formula, space group, method, MLFF Reuss bound on the bulk modulus at room temperature [GPa]
LuRu2Si2, I4/mmm, "PET-OMat, Reuss's bound at 300 K (on a structure that the potential relaxed and DFT didn't)", 154
Ta₃Sb₂, "R-3m, rhombohedral", "PET-OMAD, Reuss's bound at 300 K (on a structure that the potential relaxed and DFT didn't)", 125
AgZn3, P63/mmc, "PET-OMAD, Reuss's bound at 300 K (on a structure that the potential relaxed and DFT didn't)", 92
CaAgBi, "P6₃mc, hexagonal", "a learned potential, Reuss's bound at 300 K, on a structure that the potential relaxed and DFT didn't", 47.2
LaTcSi₃, "I4mm, tetragonal", "PET-MAD, Reuss's bound at 300 K, on a structure that the potential relaxed and DFT didn't", 89.5
LiPd₂Ga₃, "P-3m1, trigonal", "a learned potential, Reuss's bound at 300 K, on a structure that the potential relaxed and DFT didn't", 105.5
LiAu2Ga4, R-3m, "a learned potential, Reuss's bound at 300 K, on a structure that the potential relaxed and DFT didn't", 79.3
Ti2PbC, P63/mmc, "a learned potential, Reuss's bound at 300 K, on a structure that the potential relaxed and DFT didn't", 126.9
Y2Au2Bi, P42/mnm, "a learned potential, Reuss's bound at 300 K, on a structure that the potential relaxed and DFT didn't", 81.7
LuMn₂B₆, "Immm, orthorhombic", "a learned potential, Reuss's bound at 300 K, on a structure that the potential relaxed and DFT didn't", 211.6
Li₃CoO₄, "P-1, triclinic", "a learned potential, Reuss's bound at 300 K, on a structure that the potential relaxed and DFT didn't", 90
Y₂Ag₂Sn, "P4/mbm, tetragonal", "a learned potential, Reuss's bound at 300 K, on a structure that the potential relaxed and DFT didn't", 74.7
VCoB3, Cmcm, "a learned potential, Reuss's bound at 300 K, on a structure that the potential relaxed and DFT didn't", 275.7
TbScNi₂, "Fm-3m, cubic", "a learned potential, Reuss's bound at 300 K, on a structure that the potential relaxed and DFT didn't", 93.1
CaPt4Ge12, Im-3, "a learned potential, Reuss's bound at 300 K, on a structure that the potential relaxed and DFT didn't", 112.8
CuNi₃O₄, "Cmmm, orthorhombic", "PET-OMat, Reuss's bound at 300 K (on a structure that the potential relaxed and DFT didn't)", 165
Y₃MgRh₄, "Im-3m, cubic", "a learned potential, Reuss's bound at 300 K, on a structure that the potential relaxed and DFT didn't", 114.2
Al5Si5C6N4, P3m1, "a learned potential, Reuss's bound at 300 K, on a structure that the potential relaxed and DFT didn't", 207.1
Ni₃MnO₄, "Cmmm, orthorhombic", "a learned potential, Reuss's bound at 300 K, on a structure that the potential relaxed and DFT didn't", 191.7
Na₄Mg₄Bi₃Sb, "Pmc2₁, orthorhombic", "a learned potential, Reuss's bound at 300 K, on a structure that the potential relaxed and DFT didn't", 29.5
LaRhSi₂B, "I4mm, tetragonal", "PET-OMat, Reuss's bound at 300 K, on a structure that the potential relaxed and DFT didn't", 116.2
K2HgSnTe4, I-42m, "PET-OMAD, Reuss's bound at 300 K (on a structure that the potential relaxed and DFT didn't)", 19
NdGdO₃, "P3m1, trigonal", "a learned potential, Reuss's bound at 300 K, on a structure that the potential relaxed and DFT didn't", 127.8
Zr₅Si₃N, "P6₃/mcm, hexagonal", "a learned potential, Reuss's bound at 300 K, on a structure that the potential relaxed and DFT didn't", 157.7
La₂Ru₃Si₅, "Ibam, orthorhombic", "a learned potential, Reuss's bound at 300 K, on a structure that the potential relaxed and DFT didn't", 150.1
LuNbC₂, "R-3m, rhombohedral", "a learned potential, Reuss's bound at 300 K, on a structure that the potential relaxed and DFT didn't", 220.3
Zr₅Sn₃B, "P6₃/mcm, hexagonal", "a learned potential, Reuss's bound at 300 K, on a structure that the potential relaxed and DFT didn't", 119.4
Hf3BN, R-3m, "PET-OMAD, Reuss's bound at 300 K (on a structure that the potential relaxed and DFT didn't)", 159
La₃Au₃Sb₄, "I-43d, cubic", "a learned potential, Reuss's bound at 300 K, on a structure that the potential relaxed and DFT didn't", 85.2
TbNi₂Sn, "P6₃/mmc, hexagonal", "a learned potential, Reuss's bound at 300 K, on a structure that the potential relaxed and DFT didn't", 99.9
Tm₂Hg₄CdZn, "P4/mmm, tetragonal", "a learned potential, Reuss's bound at 300 K, on a structure that the potential relaxed and DFT didn't", 73.2
Mg₂Ir₅BeB₂, "P4/mbm, tetragonal", "a learned potential, Reuss's bound at 300 K, on a structure that the potential relaxed and DFT didn't", 230.2